First-principles data

crystal; symmetry; case; functional; calculated lowest direct bandgap [eV]
TiSiO4; Cmmm; under 5 GPa; revTPSS; 1.088
RhKTe2; P-3m1; -; B3LYP; 2.051
AgNCO; P21/m; -; HSE06+D3; 4.648
Ca2SrF6; P-31m; -; GGA-PBEsol; 6.690